First-principles data

- MnSr$_2$Te$_3$ (Pnma, orthorhombic): r²SCAN+rVV10 bulk modulus B$_0$ 36 GPa
- SiTi$_3$ (Pmmn, orthorhombic): r2SCAN bulk modulus B$_0$ 143 GPa
- Bi$_2$HfPd$_9$ (P4/mmm, tetragonal): r2SCAN bulk modulus B$_0$ 150 GPa
- Ni2PtSb6 (P-31m): r2SCAN bulk modulus B$_0$ 101 GPa
- Pt2In2Ga (Immm): r2SCAN bulk modulus B$_0$ 131 GPa
- CaGe$_2$O$_7$V (C2, monoclinic): r²SCAN+U bulk modulus B$_0$ 139 GPa
- Ge$_2$NbSb$_2$V (P4mm, tetragonal): r2SCAN bulk modulus B$_0$ 128 GPa
- Mn4OF6 (P42/nmc): r²SCAN+U bulk modulus B$_0$ 110 GPa
- RhSc$_8$Zn$_2$ (C2/m, monoclinic): r2SCAN bulk modulus B$_0$ 73 GPa
- Ni$_4$Si$_2$Sn$_2$Y$_3$ (Immm, orthorhombic): r2SCAN bulk modulus B$_0$ 113 GPa
- N$_5$Sc$_4$Ti (I4/mmm, tetragonal): r2SCAN bulk modulus B$_0$ 226 GPa
- CoMn3(PO4)4 (Pm): r²SCAN+U bulk modulus B$_0$ 54 GPa
- AuLa$_6$Rh$_3$ (P2$_1$/m, monoclinic): r2SCAN bulk modulus B$_0$ 46 GPa
- Hf$_2$In$_5$ (P4/mbm, tetragonal): r2SCAN bulk modulus B$_0$ 82 GPa
- CuHg$_2$InSe$_4$ (Cm, monoclinic): r²SCAN+rVV10 bulk modulus B$_0$ 54 GPa
- Ir$_3$SnSr$_2$ (R$\bar{3}$m, rhombohedral): r2SCAN bulk modulus B$_0$ 127 GPa